DFT results

Task: estimate the DFT-PBEsol result for a single Rh adatom on Rh(111) with 25% of the surface-layer atoms replaced by Ir (remark: not checked against measurements; the added element's arrangement is assumed).
Answer: E_d (hopping, easiest direction) 0.431 eV

Q: What does RPBE give for an isolated Mo adatom on Cu(100) with 25% Zr in the top layer (remark: not checked against measurements; the adatom is metastable, as it's lower once it enters or rearranges the surface; functionals disagree on its spin; the added element's arrangement is assumed)?
A: The E_d (hopping, easiest direction) is 0.225 eV and the energy barrier for the exchange mechanism with a surface atom is 0.007 eV.

Q: What does RPBE give for a single Ge adatom on Mo(110) (remark: the same calculation in r2SCAN+rVV10 missed its lab check on barriers)?
A: The E_d (hopping, easiest direction) is 0.563 eV.

Q: What does rev-vdW-DF2 give for an adsorbed Si monomer on the clean (0001) surface of beta-Si3N4 (remark: the same calculation in r2SCAN+rVV10 missed its lab check on barriers; the adatom is metastable, as it's lower once it enters or rearranges the surface; it may sink or react before it hops; the surface is metastable, as it has a lower form)?
A: The E_d (hopping, easiest direction) is 1.194 eV.